According to HSE06 + SOC, electrons in Ruddlesden-Popper Ba2PbO4 in I4/mmm has a (S²σ/τ)_max at room temperature of 2.6 ×10¹⁰ W/(m K² s), a (S²σ/τ)_max at T = 600 K of 7.3 ×10¹⁰ W/(m K² s) and a (S²σ/τ)_max at T = 900 K of 14 ×10¹⁰ W/(m K² s).